Calculated properties

crystal	method	remark	result
amorphous niobium titanium germanium oxide (Nb0.59Ti0.32Ge0.09O2.295)	r2SCAN+rVV10	a learned potential made the glass	mass density 4.238 g cm⁻³; E 84.253 GPa; average cation CN 5.451; mean bond length ⟨d⟩ 1.931 Å; energy of formation from the elements -2.873 eV atom⁻¹
amorphous (Hf0.53Ti0.25Si0.22)O2	r2SCAN+rVV10	a learned potential made the glass	mass density 6.56 g cm⁻³